{"formula": "W₂MoSe₂S₄", "sg": "No. 187", "case": "Sm-for-W substitution", "xc": "HSE06", "remark": "further charges may be stable; 4f levels left out", "transition level above valence band (0/-1) [eV]": 0.24, "transition level below conduction band (0/-1) [eV]": 1.23}
{"formula": "ordered CuIn₀.₅Ga₀.₅O₂", "sg": "No. 164", "case": "In on the Cu site", "xc": "HSE06", "remark": "further charges may be stable", "transition level above valence band (+2/+1) [eV]": 0.46, "transition level below conduction band (+2/+1) [eV]": 1.40, "transition level above valence band (+1/0) [eV]": 1.17, "transition level below conduction band (+1/0) [eV]": 0.70}
{"formula": "rock-salt SrS", "sg": "Fm-3m", "case": "S vacancy", "xc": "HSE06", "remark": "further charges may be stable", "transition level above valence band (+2/+1) [eV]": 1.60, "transition level below conduction band (+2/+1) [eV]": 1.84, "transition level above valence band (+1/0) [eV]": 2.85, "transition level below conduction band (+1/0) [eV]": 0.59}
{"formula": "t-HfO₂", "case": "interstitial Hf", "xc": "r2SCAN with HSE06 band edges", "remark": "further charges may be stable", "transition level above valence band (+1/0) [eV]": 4.68, "transition level below conduction band (+1/0) [eV]": 1.69}
{"formula": "CuAu-I ordered InGaAs2", "sg": "P-4m2", "case": "Be on Ga's site next to a vacancy of Ga, an ordered alloy", "xc": "HSE06", "remark": "Be_Ga–v_Ga can rearrange into a lower defect", "transition level above valence band (-2/-3) [eV]": 0.49, "transition level below conduction band (-2/-3) [eV]": 0.13}
{"formula": "2H-MoSe₂", "sg": "No. 194", "case": "vacant Mo site", "xc": "HSE06", "transition level above valence band (+1/0) [eV]": 0.06, "transition level below conduction band (+1/0) [eV]": 1.35, "transition level above valence band (0/-1) [eV]": 0.43, "transition level below conduction band (0/-1) [eV]": 0.98, "transition level above valence band (-1/-2) [eV]": 1.02, "transition level below conduction band (-1/-2) [eV]": 0.39}
{"formula": "Sr4RhTaO8", "sg": "Cmmm", "case": "O vacancy, site 4i at 0 0.16 0", "xc": "r2SCAN with HSE06 band edges", "remark": "further charges may be stable", "transition level above valence band (+2/+1) [eV]": 0.69, "transition level below conduction band (+2/+1) [eV]": 2.81, "transition level above valence band (+1/0) [eV]": 1.45, "transition level below conduction band (+1/0) [eV]": 2.04}
{"formula": "MgO", "sg": "Fm-3m", "case": "vacancy of O next to a vacancy of O", "xc": "r2SCAN", "transition level above valence band (+4/+3) [eV]": 0.84, "transition level above valence band (+3/+2) [eV]": 1.60, "transition level above valence band (+2/+1) [eV]": 2.32, "transition level above valence band (+1/0) [eV]": 3.34}
{"formula": "A-La₂O₃", "case": "pair made of a vacant O site and a vacant O site", "xc": "HSE06", "transition level above valence band (-3/-4) [eV]": 5.04, "transition level below conduction band (-3/-4) [eV]": 0.27}
{"formula": "W₃Te₂Se₄", "sg": "No. 187", "case": "Se on the W site, Wyckoff site 1a, x = 0, y = 0, z = 0", "xc": "r2SCAN+rVV10 with HSE06 band edges", "transition level above valence band (+2/+1) [eV]": 0.26, "transition level below conduction band (+2/+1) [eV]": 0.83, "transition level above valence band (+1/0) [eV]": 0.46, "transition level below conduction band (+1/0) [eV]": 0.63, "transition level above valence band (0/-1) [eV]": 0.87, "transition level below conduction band (0/-1) [eV]": 0.22}
{"formula": "Ba₂LaTaO₆", "sg": "No. 12", "case": "N-for-O substitution, on the 8j site with fractional coordinates 0.04, 0.27, 0.31", "xc": "r2SCAN with HSE06 band edges", "remark": "further charges may be stable", "transition level above valence band (+3/+2) [eV]": 1.24, "transition level below conduction band (+3/+2) [eV]": 3.86, "transition level above valence band (+2/+1) [eV]": 1.91, "transition level below conduction band (+2/+1) [eV]": 3.19, "transition level above valence band (+1/-1) [eV]": 2.05, "transition level below conduction band (+1/-1) [eV]": 3.05}
{"formula": "Ge₃TeSe₂", "sg": "No. 156", "case": "H interstitial", "xc": "r2SCAN+rVV10 with HSE06 band edges", "transition level above valence band (+1/-1) [eV]": 0.38, "transition level below conduction band (+1/-1) [eV]": 0.31}
{"formula": "HfSe₃", "sg": "No. 11", "case": "F-for-Se substitution, atomic position 2e: 0.74, 0.25, 0.45", "xc": "DD-RSH-CAM", "transition level above valence band (+1/0) [eV]": 0.98, "transition level below conduction band (+1/0) [eV]": 0.04}
{"formula": "α-Al₂O₃", "sg": "No. 167", "case": "pair made of a Si-for-Al substitution and a La-for-Al substitution", "xc": "HSE06", "transition level above valence band (+3/+2) [eV]": 0.07, "transition level below conduction band (+3/+2) [eV]": 8.04, "transition level above valence band (+2/+1) [eV]": 0.47, "transition level below conduction band (+2/+1) [eV]": 7.64, "transition level above valence band (+1/-1) [eV]": 6.91, "transition level below conduction band (+1/-1) [eV]": 1.20}
{"formula": "Zn₂P₂S₆", "sg": "No. 12", "case": "Cl-for-S substitution, on the 8j site with fractional coordinates 0.25, 0.33, 0.25", "xc": "DD-RSH-CAM", "transition level above valence band (+1/-1) [eV]": 2.00, "transition level below conduction band (+1/-1) [eV]": 1.71}
{"formula": "chalcopyrite ZnSnP2", "sg": "I-42d", "case": "Li on Zn's site", "xc": "DD-RSH-CAM", "transition level above valence band (0/-1) [eV]": 0.04, "transition level below conduction band (0/-1) [eV]": 1.71}